{"formula": "bare monoclinic HfO2(-111) slab", "case": "one impact of a neutral 5 eV H atom, perpendicular impact, aimed 0.80 Å laterally from an O atom 1.2 Å beneath the top and 1.59 Å from a Hf atom 1.2 Å beneath the top, 0 K slab, at the instant of greatest force on the projectile", "xc": "r2SCAN molecular dynamics", "remark": "one trajectory, not a mean", "force felt by the impacting particle [eV/Å]": 10.3, "d(projectile–nearest Hf) [angstrom]": 1.40, "depth of the projectile relative to the highest host atom (positive below, negative above) [angstrom]": 3.63}
{"formula": "initially bare W(110) after adding 14.2 O per nm²", "case": "one impact of a neutral 25 eV Ar atom, perpendicular incidence, aimed 0.1 Å off the highest W atom, path 1.59 Å from O (1.2 Å above the top) and 1.61 Å from O (1.2 Å above the top), substrate at 0 K, at maximum force on the projectile", "xc": "r2SCAN molecular dynamics", "remark": "one trajectory, not a mean", "force felt by the impacting particle [eV/Å]": 50.6, "d(projectile–nearest W) [angstrom]": 1.66, "depth of the projectile relative to the highest host atom (positive below, negative above) [angstrom]": -1.61, "projectile kinetic energy Ek [eV]": 0.73}